First-principles data

formula  space group  system  theory  remark  result
CuSnBiTe3  P21/m  (010) surface, 8.5 Å film  sX-LDA  -  calculated smallest direct gap 1.375 eV
Sr3SiO5  P4/ncc  Re substituting for Sr (6-fold site), 1 in 12  DFT-HSE06  doubtful: two programs disagree under PBEsol  largest spin moment on one atom 2.556 μB
NaO  P63/mmc  (11-20) surface, 9.2 Å film  DFT-HSE06  -  surface energy 0.74 J/m²
rock-salt ScS  Fm-3m  Sn substituting for Sc, 1 in 16  DFT-PBEsol  -  substitution energy 4.35 eV